r2SCAN meta-GGA predicts that TaVS (space group P2₁/c) has a real permittivity ε′ at 633 nm of 7.0 and an absorptive part ε2 of the complex permittivity for 633 nm light of 26. r2SCAN meta-GGA predicts that TiRh₆Ir (space group Fm3̄m) has a real permittivity ε′ at 633 nm of -28 and an absorptive part ε2 of the complex permittivity for 633 nm light of 36. r2SCAN meta-GGA gives Ca₂Cu₂Sn (space group Immm) a real permittivity ε′ at 633 nm of -13 and an absorptive part ε2 of the complex permittivity for 633 nm light of 21. r2SCAN meta-GGA predicts that CoIr₃ (space group I4/mmm) has a real permittivity ε′ at 633 nm of -12 and an absorptive part ε2 of the complex permittivity for 633 nm light of 47. r2SCAN meta-GGA gives YbAu₃ (space group Pmmn) a real permittivity ε′ at 633 nm of -13 and an absorptive part ε2 of the complex permittivity for 633 nm light of 14. r2SCAN meta-GGA gives LiSrPd (space group P4/nmm) a real permittivity ε′ at 633 nm of -3.0 and an absorptive part ε2 of the complex permittivity for 633 nm light of 11. r2SCAN meta-GGA gives Ni9Ge2Si (space group P4/mmm) a real permittivity ε′ at 633 nm of -16 and an absorptive part ε2 of the complex permittivity for 633 nm light of 31. r2SCAN meta-GGA predicts that Sc₅SiSe₅ (space group C2/m) has a real permittivity ε′ at 633 nm of 7.6 and an absorptive part ε2 of the complex permittivity for 633 nm light of 7.1. r2SCAN meta-GGA predicts that Nb₄Mo₃Rh (space group Pmmm) has a real permittivity ε′ at 633 nm of -15 and an absorptive part ε2 of the complex permittivity for 633 nm light of 35. r2SCAN meta-GGA predicts that YSi₃ (space group Cmcm) has a real permittivity ε′ at 633 nm of -5.7 and an absorptive part ε2 of the complex permittivity for 633 nm light of 22. r2SCAN meta-GGA gives Ca2Zn3Ga4Sn (space group P-4m2) a real permittivity ε′ at 633 nm of 4.3 and an absorptive part ε2 of the complex permittivity for 633 nm light of 27. r2SCAN meta-GGA gives La4AuAl3 (space group P4/mmm) a real permittivity ε′ at 633 nm of -7.6 and an absorptive part ε2 of the complex permittivity for 633 nm light of 25. r2SCAN meta-GGA gives TiRu₄Sn₃ (space group I4/mmm) a real permittivity ε′ at 633 nm of 18 and an absorptive part ε2 of the complex permittivity for 633 nm light of 20. r2SCAN meta-GGA predicts that Ca₃Ag₃Au (space group R3̄) has a real permittivity ε′ at 633 nm of -12 and an absorptive part ε2 of the complex permittivity for 633 nm light of 10. r2SCAN+rVV10 predicts that BaIrSb (space group P2₁3) has a real permittivity ε′ at 633 nm of 8.8 and an absorptive part ε2 of the complex permittivity for 633 nm light of 15. r2SCAN meta-GGA gives NbFeRu₂ (space group Fm3̄m) a real permittivity ε′ at 633 nm of 7.9 and an absorptive part ε2 of the complex permittivity for 633 nm light of 24.